formula; functional; remark; n-type Schottky barrier height [eV]; p-type Schottky barrier height [eV]
platinum silicide/aluminum phosphide (001) contact; r2SCAN with HSE06 band edges; "this method failed a lab check: a barrier's change between two contacts on one III–V crystal; this method failed a lab check: a barrier's change between two nitrides or other such compounds on Si or Ge"; 0.93; 1.33